First-principles data

Formula  Functional  Remark  Share of linked metal-oxygen polyhedra that share a corner [%]  Share of linked metal-oxygen polyhedra that share an edge [%]  Share of linked metal-oxygen polyhedra that share a face [%]
amorphous oxide of indium and zinc, metal atomic ratio 1:3  r2SCAN  a learned potential made the glass  83  17  0
amorphous SnO2  r2SCAN  a learned potential made the glass; not checked against measurements  71  28  1